Calculated properties

PET-OMat-S (machine-learned potential) run on Y6Al2C (space group Fm-3m), (111) surface, 11.1 Å film finished: specific surface energy = 0.9 J/m²
DFT-r2SCAN run on Sc₃P (space group Pnma, orthorhombic), (010) face, 8.3 Å thick layer finished: specific surface energy = 1.6 J/m²